- KZn2BO3Cl2 (space group R32), (0001) surface, another cut: r²SCAN (remark: may be polar) E_surf 1.16 J m⁻²
- CdAuLa (space group P-62m), (0001) surface: r²SCAN E_surf 1.02 J m⁻²
- ZnLi2SiS4 (space group I-4), (1 1 2) surface: r2SCAN+rVV10 E_surf 0.70 J m⁻²
- ZnNi3Sc3 (space group Cmcm), (0 1 0) surface, no spin: r²SCAN E_surf 1.58 J m⁻²
- Y2Ba3O6 (space group I4/mmm), (1 0 3) surface: r²SCAN E_surf 0.79 J m⁻²
- BaAs8 (space group P-1), (1 0 1) surface: r²SCAN E_surf 0.42 J m⁻²
- SnMo3Nb3Ge (space group R3), (11-23) surface: r²SCAN E_surf 2.46 J m⁻²
- RhRuHfSc (space group F-43m), (1 1 1) surface: r²SCAN E_surf 2.32 J m⁻²
- Ir6Sr5O18 (space group Im-3), (1 1 0) surface: r²SCAN (remark: perhaps lowered by a distortion) E_surf 0.88 J m⁻²
- Ti5Si4 (space group P41212), (100) surface: r²SCAN E_surf 2.17 J m⁻²
- TlBH4 (space group F-43m), (1 0 0) surface: r²SCAN E_surf 0.10 J m⁻²
- cuprostibite (Cu2Sb), (0 0 1) surface: PBEsol E_surf 0.58 J m⁻²
- Li2ZnSnS4 (space group Pc), (011) surface: r2SCAN+rVV10 E_surf 0.48 J m⁻²
- Ni5LaGe2 (space group Immm), (1 0 0) surface, no spin: r²SCAN E_surf 1.38 J m⁻²
- Bi2PdK2 (space group Cmcm), (0 1 0) surface: r2SCAN+rVV10 E_surf 0.27 J m⁻²
- ordered Cd0.75Zn0.25Se (space group P-43m), (1 1 0) surface: r²SCAN E_surf 0.37 J m⁻²